{"compound": "Ru2Ir", "system": "(0001)-cut slab, thickness ≈ 13 Å, indexed as {111} in the underlying cubic cell, Co substituted for the outermost Ru", "method": "RPBE", "DOS within ~0.2 eV of EF [states/eV per atom]": 1.261, "spin polarization around the Fermi energy [%]": -34.68, "maximum spin magnetic moment on a single atom [μB]": 1.804}
{"compound": "HgSnN2", "space_group": "P3m1", "method": "GGA-PBEsol", "DOS within ~0.2 eV of EF [states/eV per atom]": 0.254, "⟨vF⟩ [10⁵ m/s]": 1.718}